First-principles data

We ran DD-RSH-CAM on the point defect As(F) in rhombohedral YOF and found that its distance from the As atom to its nearest neighbour, O (charge +6) is 1.81 Å, its displacement of the As atom from the lattice site (charge +6) is 2.06 Å, its displacement of the As atom from the lattice site (charge +4) is 2.18 Å and its displacement of the As atom from the lattice site (charge +2) is 2.08 Å.